At the r2SCAN with HSE06's shift level, a-Ge<sub>19</sub>Sb<sub>17</sub>Se<sub>64</sub> (remark: a learned potential made the glass; this method failed a lab check: Tauc gap, between like materials) shows a calculated Tauc-plot optical bandgap of 1.75 eV.

According to r2SCAN with HSE06's shift, a-La<sub>0.54</sub>Al<sub>0.46</sub>O<sub>1.5</sub> (remark: a learned potential made the glass) has a calculated Tauc-plot optical bandgap of 5.62 eV and an index of refraction at 633 nm of 1.897.

At the r2SCAN with HSE06's shift level, a-SiYCaO<sub>x</sub>N<sub>y</sub> (Si:Y:Ca = 64:31:5, O:N = 42:58) (remark: a learned potential made the glass) shows a calculated Tauc-plot optical bandgap of 4.35 eV and an index of refraction at 633 nm of 1.995.

According to r2SCAN with HSE06's shift, a-Ta<sub>0.45</sub>Al<sub>0.37</sub>Hf<sub>0.18</sub>O<sub>2.04</sub> (remark: a learned potential made the glass) has a calculated Tauc-plot optical bandgap of 4.81 eV and an index of refraction at 633 nm of 1.986.

At the r2SCAN with HSE06's shift level, a-Zr<sub>0.34</sub>Hf<sub>0.33</sub>Y<sub>0.33</sub>O<sub>1.835</sub> (remark: a learned potential made the glass) shows a calculated Tauc-plot optical bandgap of 5.35 eV and an index of refraction at 633 nm of 2.077.

According to r2SCAN with HSE06's shift, a-Ge<sub>50</sub>Sn<sub>6</sub>Te<sub>44</sub> (remark: a learned potential made the glass; this method failed a lab check: Tauc gap, between like materials) has a calculated Tauc-plot optical bandgap of 0.247 eV.

According to r2SCAN with HSE06's shift, a-Ti<sub>0.88</sub>Mg<sub>0.12</sub>O<sub>1.88</sub> (remark: a learned potential made the glass) has a calculated Tauc-plot optical bandgap of 4.07 eV and an index of refraction at 633 nm of 2.361.

According to r2SCAN with HSE06's shift, a-HfZrAlO<sub>x</sub>N<sub>y</sub> (Hf:Zr:Al = 48:31:21, O:N = 93:7) (remark: a learned potential made the glass) has a calculated Tauc-plot optical bandgap of 4.30 eV and an index of refraction at 633 nm of 2.128.